First-principles data

diamond cubic Si (space group Fd-3m), Pt on Si's site next to interstitial C, charge +1, spin 1/2, about Cs symmetry, nucleus: Si with 4 Si at 2.32 to 2.36 Å, 3.29 Å from the atom with the most spin, mean of 2 alike by r2SCAN on HSE06 geometries (remark: the isotropic part lacks core polarization) => A<sub>iso</sub>(²⁹Si) -49.5 MHz, axial spin-dipolar term b of the ²⁹Si A-tensor (A∥ = a<sub>iso</sub> + 2b) -5.99 MHz
4H-SiC (space group P63mc), B on Si's site next to O on C's site, 4H polytype, charge 0, spin 1/2, on the hexagonal site of C and the quasi-cubic site of Si, about Cs symmetry, nucleus: Si with 4 C at 1.88 to 1.90 Å, 3.06 Å from the atom with the most spin, mean of 2 alike by r2SCAN on HSE06 geometries (remark: the isotropic part lacks core polarization) => A<sub>iso</sub>(²⁹Si) -39.7 MHz, axial spin-dipolar term b of the ²⁹Si A-tensor (A∥ = a<sub>iso</sub> + 2b) -2.30 MHz